amorphous SiO2 surface with an OH density of 4.1 nm⁻², reaction O-[C5H13O2Si]* + MoOCl4 → O-MoOCl3* + [C5H13O2Si]Cl at a full inhibitor layer of trimethoxy(propyl)silane (bound by Si(nPr)(OMe)3 + H* → SiC5H13O2* + CH4O; 2.8 per nm²), 1.45 nm² supercell by r2SCAN+rVV10 (remark: one patch of a glass that a learned potential made; the slab has a lower form) → Bader charge of the reacting O atom at the transition state -1.42 e, Bader charge of the reacting Si atom at the transition state 3.07 e, Bader charge of the reacting Mo atom at the transition state 2.51 e, Bader charge of the reacting Cl atom at the transition state -0.71 e
CH3CHC(C)O adsorbed on Ru(10-15) by rev-vdW-DF2 (remark: this method missed its lab check) → formation energy (against CH4(g), H2O(g) and H2(g)) 2.43 eV
InGaZnO4 quenched into the amorphous state at 270 K ps⁻¹, defect-free by r2SCAN meta-GGA (remark: such values missed their lab check; a learned potential made the glass) → mean size of the quadrupole coupling C_Q of ¹⁷O (mean over 8 quenched samples) 3.75 MHz, mean size of the quadrupole coupling C_Q of ¹⁷O (lowest of 8 quenched samples) 3.50 MHz, mean size of the quadrupole coupling C_Q of ¹⁷O (highest of 8 quenched samples) 4.04 MHz, scatter (1σ) of the mean size of the quadrupole coupling C_Q of ¹⁷O (over 8 quenched samples) 0.16 MHz, mean size of the quadrupole coupling C_Q of ⁶⁷Zn (mean over 8 quenched samples) 23.8 MHz, mean size of the quadrupole coupling C_Q of ⁶⁷Zn (lowest of 8 quenched samples) 19.1 MHz
O replacing C in the Ti3AlC(001) / a-HfO2 / Ti3AlC(001) stack, depth in electrode 2.0 Å (from interface 1), coordination 6 Ti, sheet density 7.2×10¹³ cm⁻² by LAK (remark: one site in one model) → Bader charge of the O atom -1.55 e